First-principles data

Pd2In3 (No. 164) by r2SCAN -> average partial charge on palladium by Bader partitioning -0.75 e, average partial charge on indium by Bader partitioning 0.50 e
Li2TlF5 (Cmcm) by r2SCAN -> average partial charge on lithium by Bader partitioning 0.92 e, average partial charge on thallium by Bader partitioning 1.94 e, average partial charge on fluorine by Bader partitioning -0.76 e
Ti2CrPt (No. 123) by r2SCAN -> average partial charge on titanium by Bader partitioning 1.23 e, average partial charge on chromium by Bader partitioning -0.77 e, average partial charge on platinum by Bader partitioning -1.69 e
Rb3La2AcSe6 (No. 12) by r2SCAN+rVV10 -> average partial charge on rubidium by Bader partitioning 0.79 e, average partial charge on lanthanum by Bader partitioning 1.86 e, average partial charge on actinium by Bader partitioning 2.00 e, average partial charge on selenium by Bader partitioning -1.35 e
Tl2MoO2F4 (No. 40) by r2SCAN -> average partial charge on thallium by Bader partitioning 0.90 e, average partial charge on molybdenum by Bader partitioning 2.93 e, average partial charge on oxygen by Bader partitioning -0.90 e, average partial charge on fluorine by Bader partitioning -0.73 e
La3IrZn (No. 69) by r2SCAN -> average partial charge on lanthanum by Bader partitioning 1.04 e, average partial charge on iridium by Bader partitioning -1.90 e, average partial charge on zinc by Bader partitioning -1.23 e
SrTb2O4 (No. 62) by r2SCAN -> average partial charge on strontium by Bader partitioning 1.57 e, average partial charge on terbium by Bader partitioning 2.13 e, average partial charge on oxygen by Bader partitioning -1.46 e
CdGeO3 perovskite by r2SCAN -> average partial charge on cadmium by Bader partitioning 1.37 e, average partial charge on germanium by Bader partitioning 2.54 e, average partial charge on oxygen by Bader partitioning -1.30 e
La3Cu2Sn4 (No. 12) by r2SCAN -> average partial charge on lanthanum by Bader partitioning 1.48 e, average partial charge on copper by Bader partitioning -0.50 e, average partial charge on tin by Bader partitioning -0.86 e
Sc2OBr3 (No. 12) by r2SCAN+rVV10 -> average partial charge on scandium by Bader partitioning 1.81 e, average partial charge on oxygen by Bader partitioning -1.45 e, average partial charge on bromine by Bader partitioning -0.70 e
C7H5ClN4 (No. 2) by r2SCAN+rVV10 -> average partial charge on carbon by Bader partitioning 0.38 e, average partial charge on hydrogen by Bader partitioning 0.13 e, average partial charge on nitrogen by Bader partitioning -0.76 e, average partial charge on chlorine by Bader partitioning -0.24 e
P4S6 (No. 14) by r2SCAN+rVV10 -> average partial charge on phosphorus by Bader partitioning 0.96 e, average partial charge on sulfur by Bader partitioning -0.64 e
Cu3Ag (No. 15) by r2SCAN -> average partial charge on copper by Bader partitioning 0.04 e, average partial charge on silver by Bader partitioning -0.13 e
NaCu4F8 (No. 12) by r2SCAN+U -> average partial charge on sodium by Bader partitioning 0.92 e, average partial charge on copper by Bader partitioning 1.26 e, average partial charge on fluorine by Bader partitioning -0.75 e
PrCuSe2 (No. 14) by r2SCAN -> average partial charge on praseodymium by Bader partitioning 1.87 e, average partial charge on copper by Bader partitioning 0.34 e, average partial charge on selenium by Bader partitioning -1.10 e
Sr3Y2O6 (No. 139) by r2SCAN -> average partial charge on strontium by Bader partitioning 1.59 e, average partial charge on yttrium by Bader partitioning 2.09 e, average partial charge on oxygen by Bader partitioning -1.49 e
Fr4NpF10 (No. 87) by r2SCAN+U -> average partial charge on francium by Bader partitioning 0.94 e, average partial charge on neptunium by Bader partitioning 3.20 e, average partial charge on fluorine by Bader partitioning -0.70 e
LaPd2PtP (No. 129) by r2SCAN -> average partial charge on lanthanum by Bader partitioning 1.72 e, average partial charge on palladium by Bader partitioning -0.25 e, average partial charge on platinum by Bader partitioning -0.88 e, average partial charge on phosphorus by Bader partitioning -0.34 e
LaCuZn3 (No. 194) by r2SCAN -> average partial charge on lanthanum by Bader partitioning 1.31 e, average partial charge on copper by Bader partitioning -0.32 e, average partial charge on zinc by Bader partitioning -0.33 e
BaIr (No. 194) by r2SCAN -> average partial charge on barium by Bader partitioning 1.19 e, average partial charge on iridium by Bader partitioning -1.19 e
CsTlGeS3 (No. 2) by r2SCAN+rVV10 -> average partial charge on cesium by Bader partitioning 0.83 e, average partial charge on thallium by Bader partitioning 0.61 e, average partial charge on germanium by Bader partitioning 1.40 e, average partial charge on sulfur by Bader partitioning -0.94 e
LaYPd2Ga2 (No. 164) by r2SCAN -> average partial charge on lanthanum by Bader partitioning 1.53 e, average partial charge on yttrium by Bader partitioning 1.68 e, average partial charge on palladium by Bader partitioning -1.26 e, average partial charge on gallium by Bader partitioning -0.35 e
BaYFe4O7 (P21) by r2SCAN+U -> average partial charge on barium by Bader partitioning 1.58 e, average partial charge on yttrium by Bader partitioning 2.26 e, average partial charge on iron by Bader partitioning 1.45 e, average partial charge on oxygen by Bader partitioning -1.38 e
Y3Mg2AgAu3 (No. 38) by r2SCAN -> average partial charge on yttrium by Bader partitioning 1.71 e, average partial charge on magnesium by Bader partitioning 1.43 e, average partial charge on silver by Bader partitioning -0.73 e, average partial charge on gold by Bader partitioning -2.42 e